First-principles data

formula	symmetry	system	theory	remark	result
monoclinic AlLa2O6Sc	P2_1/c, no. 14	magnesium at the lanthanum position	HSE06	-	(+/-) charge transition level above the VBM 0.84 eV; (+/-) charge transition level below the CBM 5.07 eV
chondrodite (F2Mg5O8Si2)	-	(100) face, terminated by Mg over F	r²SCAN	-	outward shift δz of outer Mg atoms with respect to mid-slab -0.24 angstrom
KNaS	Pnma	S vacancy	DD-RSH-CAM	further charges may be stable	(2+/+) charge transition level above the VBM 2.20 eV; (2+/+) charge transition level below the CBM 2.68 eV; (+/0) charge transition level above the VBM 3.42 eV; donor ionization energy (+/0) 1.46 eV
ScWN3	R3c	Zr on Sc's site	HSE06	-	(+/0) charge transition level above the VBM 2.44 eV; donor ionization energy (+/0) 0.00 eV